Crystal & Method & Remark & Result \\
\hline
CaSnO3(100) [Pnma] with a Rh(100) [Fm-3m] overlayer & r²SCAN+rVV10 & - & shortest nearest-neighbor distance across the interface 2.01 Å; potential step due to the interface dipole 0.355 eV \\
CaTiO3(010) [Pnma] with a Cu(100) [Fm-3m] overlayer & r²SCAN+rVV10 & this method failed a lab check: work of separation & separation work 1.13 J/m^2 \\